ordered Mg0.5Zn0.5O [#8], Cm order | rigid-ion Morse (force field) | energy relative to the ordered Pm structure: -0.137 meV per atom